Compound  Symmetry  Method  Result
Pt₂Mg₂Na  I4/mmm  a learned potential, on a structure that the potential relaxed and DFT didn't  volume of the MLFF-optimized structure without DFT optimization 20.11 Å^3/atom; MLIP formation energy (MLIP-relaxed structure, no DFT relaxation) -0.352 eV atom⁻¹; energy relative to competing phases from a machine-learning potential, on a geometry optimized with the potential but not with DFT 306 meV per atom
CdMgCa  Amm2  r2SCAN  hyperbolic bandwidth 0.00 eV; CIELAB chroma 6; perceptual lightness L* 89; colour coordinate a* 1; b* color value (+ yellow, − blue) 6; minimum plasma frequency over polarization directions 3.80 eV
ordered Mg₀.₇₅Zn₀.₂₅O  Cmmm  HSE06  total magnetic moment per atom 0.00 μB per atom
NbZnCsTe₄  I-4  r2SCAN  total magnetic moment per atom 0.00 μB per atom
MgRhH  P4/mmm  r2SCAN  electrical resistivity due to phonon scattering at 300 K along the least resistive direction 3.29 uOhm cm; electrical resistivity anisotropy ratio (max/min) 2.18; phonon-limited resistivity at 77 K from the Ziman formula (r2SCAN) 0.60 uOhm cm; temperature coefficient of the phonon-limited resistivity at 300 K in r2SCAN 0.429 % per K; Drude momentum relaxation time at T = 300 K calculated with r²SCAN 27.6 fs; Drude plasma frequency calculated with r2SCAN 5.86 eV
SiHClF₆  P1  r2SCAN+D4  D_calc 2.00 g/cc
Ga₂Mg₂Li  P4/m  PBEsol  total magnetic moment per atom 0.00 μB per atom
KCu2S2  Pnnm  r2SCAN  width of the transparency window above the lowest plasmon 0.32 eV; hyperbolic bandwidth 1.62 eV; CIELAB chroma 38; perceptual lightness L* 45; colour coordinate a* 30; b* color value (+ yellow, − blue) 23
Mo₂ScB₄  Immm  r2SCAN  cell volume per atom 10.0 Å^3/atom
BaNb2O4  Pbcm  HSE06  theoretical direct gap Eg^dir 1.52 eV
Ag₃O  P-31m  HSE06 with spin-orbit coupling  HSE06 band gap including spin–orbit coupling 0.04 eV; E_inv (HSE06, negative for inverted bands) 0.58 eV; HSE06 topological band gap 0.00 eV
In₄RhCa  Pmma  r2SCAN  D_calc 7.24 g/cc; energy relative to competing phases -6 meV per atom; cohesive energy (E_coh) 3.38 eV atom⁻¹; density of states at the Fermi energy 0.21 per eV per atom